Calculated properties

Task: estimate the HSE06 result for Y_Hf–Al_Hf in ferroelectric orthorhombic hafnium oxide (remark: the host may rearrange around Al_Hf–Y_Hf(+2)).
Answer: total magnetic moment in charge state +2 2 μ_B

Task: estimate the HSE06 result for a vanadium-on-silicon substitution in 4H-silicon carbide (space group No. 186).
Answer: total magnetic moment in charge state +1 0 μ_B, total magnetic moment in charge state 0 1 μ_B and total magnetic moment in charge state -1 2 μ_B